DFT results

[r²SCAN+D3(BJ)] t-Se, shear strain of +2.25% between the [1-100] and [0001] directions (remark: doubtful: it relaxed to a cell whose proportions differ from the given one's by over 8%): hole effective mass (harmonic mean over directions) = 0.362 m₀, E_strained − E_unstrained = 0.921 meV atom⁻¹, shear stress component = 0.473 GPa [expt.: unstrained Se (trigonal, P3121): hole mass 1.4 m_e (density-of-states)]
[TPSS] InAl3O6 [R3]: hole effective mass (harmonic mean over directions) = 2.041 m₀
[LDA] AlIn₃O₆ [No. 146], -2% (10-10) biaxial strain (remark: doubtful): hole effective mass (harmonic mean over directions) = 1.892 m₀, E_strained − E_unstrained = 8.891 meV atom⁻¹
[r²SCAN] Li₂O₆SbTa [No. 148]: hole effective mass (harmonic mean over directions) = 2.314 m₀
[optB88-vdW] Ba₂O₆SnZr [No. 225], +1.5% axial strain in the [111] direction (remark: doubtful): hole effective mass (harmonic mean over directions) = 1.286 m₀
[r²SCAN] Pb₆S₅Se [No. 187]: hole effective mass (harmonic mean over directions) = 0.299 m₀
[revPBE] α-quartz O₂Si [No. 152], +1.2% (0001) biaxial strain (remark: doubtful): hole effective mass (harmonic mean over directions) = 3.438 m₀
[r²SCAN+rVV10] Pb₄SSeTe₂ [No. 6] (remark: doubtful): hole effective mass (harmonic mean over directions) = 0.165 m₀